Computed values

[r²SCAN] amorphous InGaZnO4 of low density (5.24 g/cm³), O atom (bonded to 1 Ga and 2 Zn; 3.05 Å from the defect) at interstitial H (charge -1; as a hydroxyl; nearest metals Zn at 2.5 Å, Ga at 2.7 Å, In at 2.9 Å, Ga at 3.3 Å and Ga at 3.6 Å) (remark: such values missed their lab check; a learned potential made the glass; metals trap two of the electrons, and in HSE06 such forms are almost never as stable as charge +1; includes a lasting rearrangement of the glass; the sign means little, as η is near 1): electric quadrupole coupling constant C_Q of the O-17 nucleus = 4.00 MHz, asymmetry parameter η of the electric field gradient tensor = 0.90
[HSE] low quartz (silicon dioxide), substitutional N impurity at the O site neighboring interstitial H, charge -1, spin 1/2, about C1 symmetry, nucleus: O with 2 Si at 1.60 to 1.69 Å, 2.87 Å from the atom with the most spin (remark: this charge is never the stable one): smallest-magnitude principal value of the ¹⁷O hyperfine tensor = -105 MHz, intermediate-magnitude principal value of the ¹⁷O hyperfine tensor = -106 MHz, oxygen-17 hyperfine interaction tensor eigenvalue farthest from zero = -144 MHz, core correction A_1c to the ¹⁷O Fermi-contact hyperfine coupling = 8.36 MHz
[r2SCAN on r2SCAN+rVV10 geometries] Ru(0001) (clean surface), surface Ru atom (bonded to 2 H and 9 Ru; level with the adsorbate-free surface's top heavy atom; one of 2 alike) beside reacted trisilylamine (split into H6NSi3 (on Ru) and 3 × H (on Ru)), adsorbed at an areal density of 0.99/nm² (remark: other products may be lower): Ru Bader charge (ground state) = 0.10 e, net Bader charge of the core-ionized ruthenium atom, core-hole charge included = -0.20 e